Simulation summary

r²SCAN gives an O atom (bonded to 1 In and 2 Zn; 3.52 Å from the defect) at interstitial H (charge -1; as a hydroxyl; nearest metals Zn at 2.4 Å, Zn at 2.5 Å, Zn at 2.7 Å, In at 3.2 Å and Ga at 3.3 Å) in InGaZnO4 (amorphous, low density, 5.53 g/cm³) (remark: not checked against measurements; a learned potential made the glass; it may ionize in a larger cell; metals trap two of the electrons, and in HSE06 such forms are almost never as stable as charge +1; includes a lasting rearrangement of the glass; without the cell's charged background, about 0.2 eV higher per unit of positive charge; with the core hole its sign may differ) an O 1s binding energy shift without final-state effects, relative to the O average in the defect-free film of -0.33 eV and an initial-state ΔBE(O 1s) vs. the same atom without the defect of -0.20 eV.
transition-state theory on ωB97M-V//r2SCAN+rVV10 predicts that the reaction C5H13O2Si* + H2 → C5H14O2Si + H* at a full inhibitor layer of trimethoxy(propyl)silane (bound by Si(nPr)(OMe)3 + H* → SiC5H13O2* + CH4O; 2.8 per nm²) on non-crystalline SiO2 with 4.1 surface OH groups per square nanometer (1.45 nm² cell, gas at 10 Pa) (remark: r2SCAN+rVV10 missed its lab check on layers' densities and losses; one patch of a glass that a learned potential made; the slab has a lower form) has a log10(k_−1/s⁻¹) for the reverse step at 250 °C of 1.9 and a log10 of the reaction probability per surface collision at 250 °C of -29.1.
PBEsol + Boltzmann transport gives Si-terminated fluorite NiSi2(111) under a graphene monolayer (cut with its top layer 0.78 Å above the next (Ni) layer, 151 Å² surface cell) (remark: the same calculation in r2SCAN missed its lab check on pure metals) a 1 − p, with p the Fuchs specularity parameter (0 for specular reflection) of 0.498 and a dρ/d(1/t) per surface in the thick-film limit of 14.10 μΩ cm nm.
transition-state theory on PBEsol with r2SCAN+rVV10's prefactor predicts that a single Mn adatom at a B step (with a triangular microfacet) of Cu(111) (remark: the same calculation in r2SCAN+rVV10 missed its lab check on barriers; the prefactor is assumed, and may be tenfold off) has a k_ex,down per path (T = 25 °C) of 3.2e+09 s⁻¹, a k_ex,down per path (T = 100 °C) of 1.1e+10 s⁻¹ and a k_ex,down per path (T = 250 °C) of 4.7e+10 s⁻¹.